DFT results

ordered CdAs₀.₂₅P₁.₇₅ [P2, no. 3] by r2SCANh (remark: doubtful: it includes the strain energy of another functional's geometry) → energy of mixing from CdAs2 and CdP2 in the I4122 structure 6.801 meV/atom